DFT results

* β-Si3N4(0001) with 6.0 NH2 and 6.0 NH per nm², N atom (in H4HfN2; bonded to 2 H and Hf; one of 2 alike) of the adsorbed product of the step N-H* + N-Hf(NH2)3* → (N)2Hf(NH2)2* + NH3 (earlier: HfCl4 binds at N-H and loses Cl as HCl, then NH3 replaces the grafted group's Cl with NH2, releasing HCl (three times)), coverage 0.67 per nm²: HSE06 ΔSCF on r²SCAN+rVV10 geometries (remark: not checked against measurements; the product may have lower forms) ΔBE(N 1s) vs. gas-phase NH₃ (reference N bonded to 3 H) -4.13 eV
* polar Pca2₁ orthorhombic ZrO₂, (101)-oriented film, -2% biaxial strain: r2SCAN meta-GGA (remark: not checked against measurements) mean strain-clamped static permittivity, electronic plus ionic 24.6, static dielectric constant normal to the film at fixed strain 25.5, ε∞ (mean) 5.04, clamped static relative permittivity along a (long axis) 21.3, εb at fixed strain (static) 25.0, low-frequency dielectric constant along [001], the polar axis, at constant strain 27.4
* hydroxylated α-Al₂O₃(0001) (15.3 bridging OH per nm²) with adsorbed AlCl₃, non-dissociative adsorption, θ = 0.73 nm⁻²: rev-vdW-DF2//r²SCAN+rVV10 (remark: not checked against measurements; counts from the monomer, though the vapour can be largely dimers) ΔE_ads (negative means binding) -2.36 eV
* non-crystalline In–Ga–Zn oxide with [In]:[Ga]:[Zn] = 1:3:2, O atom (bonded to 3 Zn; to 1 Ga and 3 Zn without the defect; 3.46 Å from the defect) at an O vacancy (charge +2; the missing O was bonded to 1 In, 1 Ga and 1 Zn; nearest metals Zn at 2.4 Å, In at 2.9 Å, Ga at 3.2 Å, Ga at 3.3 Å and Ga at 3.4 Å): r2SCAN meta-GGA (remark: not checked against measurements; a learned potential made the glass; without the cell's charged background, about 0.2 eV higher per unit of positive charge; with the core hole its sign may differ) initial-state O 1s binding energy relative to the average for oxygen in the defect-free film -0.08 eV, initial-state oxygen 1s core-electron binding energy minus that of the same atom without the defect 0.24 eV
* antipolar Pbca Hf₀.₅Zr₀.₅O₂ (201) slab in vacuum (5 cation layers), Miller indices referred to a 10.0 × 5.2 × 5.1 Å cell, alternating Hf and Zr planes, clean surface: r²SCAN+rVV10 (remark: not checked against measurements; it may have no barrier to the lower form; only metastable; the k-mesh can miss a band edge) E_vac − E_VBM at the surface with the higher E_vac 6.31 eV, IP (surface with the lower vacuum level) 5.98 eV, electron affinity of the surface with the higher vacuum level 2.58 eV, electron affinity (E_vac − EC), lower-E_vac surface 2.24 eV, calculated bandgap energy (counting any surface states) 3.74 eV
* amorphous ternary oxide containing gallium and zinc in a mole ratio of 1 to 5, O atom (bonded to 1 Ga and 2 Zn; 3.83 Å from the defect) at interstitial H (charge -1; as a hydroxyl; nearest metals Zn at 2.4 Å, Zn at 2.4 Å, Zn at 2.4 Å, Ga at 2.9 Å and Zn at 2.9 Å): HSE06 on r²SCAN geometries (remark: such values missed their lab check; a learned potential made the glass; metals trap two of the electrons, and in HSE06 such forms are almost never as stable as charge +1) C_Q (e²qQ/h) of ¹⁷O 4.19 MHz
* reaction H₂O* + Br* → HBr* + OH* on the Mo(321) surface: rev-vdW-DF2 (remark: this method missed its lab check) activation barrier with respect to the separately adsorbed reactants 1.14 eV
* CF on amorphous SiO₂ with 4.1 OH/nm², coverage 0.69 per nm², reacted: split into CO (with O from the surface, on Si) and F (on Si), 1 C-F bond opened: r²SCAN+rVV10 (remark: this method missed its lab check; one small patch, and a learned potential made the glass; the surface is metastable, as it has a lower form; other products may be lower) ΔE_ads, reactive, from the gas phase (exothermic < 0) -2.46 eV
* ring species CH(SiI₃)CHCHCHCH adsorbed on hexagonal-phase MoSi₂(101̄1) with Si as the outermost layer: detailed balance with unit sticking on rev-vdW-DF2 (remark: this method missed its lab check on binding energies) log10 k_des (s⁻¹) at 200 °C 3.1, log10 k_des (s⁻¹) at 300 °C 6.0, log10 k_des (s⁻¹) at 400 °C 8.0
* amorphous InGaZnO4, O atom (neighbours Ga at 1.86 Å (which has 5 O), In at 2.14 Å (5 O), In at 2.17 Å (4 O); 3.58 Å from the defect) at an O vacancy holding one H (charge 0; as H on metal; the missing O was bonded to 1 In, 1 Ga and 1 Zn; nearest metals Ga at 1.8 Å, In at 2.0 Å, Zn at 2.5 Å, Zn at 2.8 Å and Ga at 3.6 Å): LAK on r²SCAN geometries (remark: not checked against measurements; a learned potential made the glass; it may ionize in a larger cell; this form is never the stable one in HSE06) ¹⁷O Fermi contact term -67.0 MHz, smallest-magnitude principal value of the ¹⁷O hyperfine tensor -55.8 MHz, oxygen-17 principal hyperfine parameter A of intermediate magnitude -56.3 MHz, largest-magnitude principal component of the oxygen-17 hyperfine interaction -88.8 MHz
* C (Fd-3m), Li on C's site, in its lowest form at each charge: DD-r²SCAN (remark: the spin is unsure) relaxation volume (charge state +1, electron reservoir at the VBM) 5.7 Å^3, relaxation volume of the defect with charge +1, electron chemical potential at the CBM 6.6 Å^3, strain derivative of the defect formation energy, dE_f/dε, for biaxial tension in the (001) plane, q = +1, EF at the VBM -298 meV/%, strain sensitivity of the defect formation energy under [110] uniaxial tensile stress, signed minimum over orientations (q = +1, Fermi level at VBM) -207 meV/%, max. dE_f/dε over orientations (uniaxial stress ∥ [110], tensile ε > 0, q = +1, EF = E_VBM) -87 meV/%
* 4H-carborundum (P6₃mc), Coᵢ center, under the most favourable growth conditions for the dopant, Δμ_Co = -0.4 eV relative to the elemental phase: r²SCAN with HSE06 band edges (remark: a lower state may be missing; an unsure finite-size correction; not checked against measurements) ΔEf(q = +3) with the Fermi energy at the VBM 3.10 eV
* bare RuAl(110), Si atom (bonded to 4 O, and to Ru of the surface) of intact adsorbed Si(OEt)4, coverage 1.00 per nm²: r²SCAN+rVV10 (remark: at best metastable, as a reacted form is lower) shortest Si–O bond length 1.66 Å, maximum Si–O bond length 1.91 Å, interatomic distance of the Si-Ru bond (adsorbate to substrate) 2.40 Å, vertical position with respect to the top non-H surface atom prior to adsorption 2.0 Å
* Ti-substituted Pca2₁ Hf₀.₅Zr₀.₅O₂, 6.25% of cation sites, (111) film, +2% epitaxial strain, one Hf₁₅Zr₁₅Ti₂O₆₄ SQS supercell: r²SCAN+rVV10 effective coordination number of Ti 5.5, mean Ti bond length 1.985 Å, effective coordination number of Hf 6.5, mean Hf bond length 2.133 Å, effective coordination number of Zr 6.6, mean Zr bond length 2.149 Å
* Sn(NMe2)4 adsorbed on bare Cu(111), coverage 0.67 per nm², reacted: split into SnC6H18N3 (on Cu) and C2H6N (on Cu), 1 Sn-N bond opened: rev-vdW-DF2 (remark: the same calculation in r2SCAN+rVV10 missed its lab check; other products may be lower) ΔE_ads, reactive, from the gas phase (exothermic < 0) -2.55 eV
* aqueous conversion of [Ti(C6H5O3)(OH)3(H2O)] (octahedral, singlet, ligand bound by 1 carbonyl O and 1 phenolic O) to [Ti(C6H5O3)(OH)3] (trigonal bipyramidal, singlet, ligand bound by 1 carbonyl O and 1 phenolic O), balanced by liquid water; ligand, in any protonation state: maltolate: ωB97M-V/SMD//B3LYP-D4 with 12 explicit outer waters and a learned potential's vibrations (remark: not checked against measurements; unsure by about 10 kJ/mol) standard-state Gibbs free energy change (25 °C) 9.0 kJ mol⁻¹
* clean W(110), reaction CHO2* → CHO* + O* at a full inhibitor layer of HCOOH (bound by HCOOH → CHO2* + ½ H2; 7.4 per nm²), supercell area of 1.48 nm²: RPBE//r²SCAN+rVV10 (remark: r2SCAN+rVV10 missed its lab check on layers' densities and losses; the products may lie far above their lowest places) ΔE_rxn (adsorbed products) 1.72 eV
* charge-compensated Ca-doped tetragonal HfO₂ (P42/nmc) with Ca on 9.38% of cation sites and vacancies on 4.69% of O sites, zero stress, one Hf₂₉Ca₃O₆₁ special quasirandom structure (SQS): r2SCAN meta-GGA (remark: not checked against measurements; the tetragonal cell is distorted, and is tetragonal only on average; the cell is held, and may deform if free; nearer to cubic than to tetragonal) ε∞ (mean) 4.54
* gas-phase abstraction Mo((CH3)3CN)2(N(CH3)2)2 + H → Mo(CH3C(CH2)(CH3)N)((CH3)3CN)(N(CH3)2)2 + H2: ωB97M-V//ωB97X-D3(BJ) quantum tunnelling correction factor at 100 °C from the Eckart model for the highest transition state 3.7, quantum tunnelling correction factor at 200 °C from the Eckart model for the highest transition state 2.2, quantum tunnelling correction factor at 300 °C from the Eckart model for the highest transition state 1.7, quantum tunnelling correction factor at 400 °C from the Eckart model for the highest transition state 1.5
* the gas-phase reaction InMe2Et → InMe2 + Et: a collision-limit estimate on CCSD(T)//PBE0-D3(BJ) (remark: not checked against measurements) log10(k∞,max/s⁻¹) at 200 °C -8.3, log10(k∞,max/s⁻¹) at 300 °C -3.6, log10(k∞,max/s⁻¹) at 400 °C -0.3
* Ru(CH₃)(CO)₂(ads) on Ru(0001): RPBE//rev-vdW-DF2 (remark: the same calculation in rev-vdW-DF2 missed its lab check) E_f (vs. Ru(s), CH₄(g), H₂O(g), H₂(g)) 4.51 eV
* reaction LuS(g) → Lu(g) + S(g): ωB97M-V//ωB97X-D3(BJ) (remark: not checked against measurements; includes a large, rough spin-orbit shift; an atom's spin-orbit lowering may be too small) bond dissociation energy (BDE) at 0 K 4.99 eV
* non-crystalline In–Ga–Zn oxide with [In]:[Ga]:[Zn] = 3:1:1, Ga atom (bonded to 4 O; 3.08 Å from the defect) at an O vacancy (charge +2; the missing O was bonded to 2 In and 1 Zn; nearest metals In at 2.6 Å, In at 2.6 Å, Zn at 2.9 Å, Ga at 3.1 Å and In at 3.5 Å): LAK on r²SCAN geometries (remark: such values missed their lab check; a learned potential made the glass; includes a lasting rearrangement of the glass) ⁷¹Ga NMR quadrupolar coupling parameter C_Q -15.9 MHz
* titanium disilicide (Fddd), Siᵢ center, axes labelled so that c > b > a: GGA-PBEsol (remark: not checked against measurements) effective defect formation energy in the stoichiometric compound at 300 °C 2.48 eV
* non-crystalline In–Ga–Zn oxide with [In]:[Ga]:[Zn] = 1:1:2, O atom (bonded to 3 In; 3.28 Å from the defect) at an O vacancy holding two H (charge +2; as one H on metal and a hydroxyl; the missing O was bonded to 3 In and 1 Zn; nearest metals Zn at 1.9 Å, In at 2.0 Å, In at 2.3 Å, In at 2.9 Å and Zn at 3.7 Å): LAK on r²SCAN geometries (remark: such values missed their lab check; a learned potential made the glass) C_Q (e²qQ/h) of ¹⁷O 2.86 MHz
* non-crystalline In–Ga–Zn oxide with [In]:[Ga]:[Zn] = 5:1:3, In atom (bonded to 5 O and 1 H; to 6 O without the defect; 2.38 Å from the defect) at an O vacancy holding two H (charge 0; as two H on metals; the missing O was bonded to 3 In and 1 Zn; nearest metals In at 2.0 Å, In at 2.5 Å, Zn at 2.5 Å, In at 2.7 Å and In at 2.8 Å): HSE06 on r²SCAN geometries (remark: such values missed their lab check, which had only other elements; a learned potential made the glass; includes a lasting rearrangement of the glass) C_Q(¹¹⁵In) 277 MHz
* gas-phase reaction ZnH(SiH3) → Zn + SiH4: ωB97M(2)//PBE0-D3(BJ) (remark: not checked against measurements) ΔH‡ (298 K), one step 277.9 kJ mol⁻¹
* TaMoN (P4/nmm): HSE06 hybrid DFT (remark: not checked against measurements; the lattice has imaginary phonons at 295 K in one or more functionals) SF, summed over both spins 22.5 Å⁻², ⟨vF⟩ 9.54 ×10⁵ m/s, Fermi-level DOS per atom 0.193 states/(eV atom)
* shorted SrRuO₃(001)/BaTiO₃(001)/SrRuO₃(001) MFM stack (tetragonal P4mm ferroelectric, RuO₂ electrode termination), 17 cation planes thick, ending in BaO, cubic perovskite SrRuO3 strained to fit the film, abrupt single-domain model, with Ca in place of all the outermost cations at its top interface, at the bottom electrode: PBEsol on r²SCAN+rVV10 geometries (remark: the same calculation in r2SCAN+rVV10 missed its lab check; sensitive to spin; a band edge may be pinned at the Fermi level; a band edge is near the Fermi level in r2SCAN+rVV10, so carriers may spill into the film; includes any change in the interface's bonding) electron barrier change ΔΦn upon polarization switching (away from the electrode minus toward it) 0.73 eV
* amorphous indium gallium zinc oxide (In:Ga:Zn = 2:3:1 in atomic ratio) with interstitial oxygen, where at net charge 0 the defect is a peroxide dumbbell, its two O ends bound to Ga at 1.93/1.96 Å and 2.00/2.07 Å respectively: DD-PBE0 (remark: a learned potential made the glass; not checked against measurements, and a related check on crystals missed; a single hole may be bound too weakly; one site in one model; includes a lasting rearrangement of the glass) trap depth Ec − Et (0/-1) 0.73 eV, trap depth Ec − Et (-1/-2) 1.85 eV, trap level Et − Ev (0/-1) 2.95 eV, trap level Et − Ev (-1/-2) 1.84 eV
* bare Mo(110) as against amorphous SiO₂ with 4.1 × 10¹⁴ OH/cm², initial uptake of MoCl5 after the inhibitor 2,2,6,6-tetramethyl-3,5-heptanedione (enol) (100 Pa; a layer with a one-molecule gap in each cell wherever it stays), precursor gas at 10 Pa: transition-state theory on optB88-vdW//r²SCAN+rVV10 (no better than guessing on published processes) (remark: r2SCAN+rVV10 missed its lab check on sticking probabilities; first steps on ideal surfaces, not a film's selectivity; one patch of a glass that a learned potential made; the slab has a lower form; this approach missed its lab check on selectivity; uptake on Mo(110) may be too high; uptake on SiO2 is rough) log10 of the uptake rate ratio of Mo(110) to SiO₂ at 250 °C 0.0, log10 of the uptake rate ratio of Mo(110) to SiO₂ at 400 °C 0.0, log10 of the uptake rate ratio of Mo(110) to SiO₂ at 550 °C 0.1
* CH₃OH(ads) on Ni(111): optB88-vdW//rev-vdW-DF2 (remark: the same calculation in rev-vdW-DF2 missed its lab check on binding energies) adsorption Gibbs free energy ΔG_ads(T, p) at T = 200 °C and p = 10 Pa, harmonic approximation 0.53 eV, adsorption Gibbs free energy ΔG_ads(T, p) at T = 300 °C and p = 10 Pa, harmonic approximation 0.76 eV, adsorption Gibbs free energy ΔG_ads(T, p) at T = 400 °C and p = 10 Pa, harmonic approximation 0.99 eV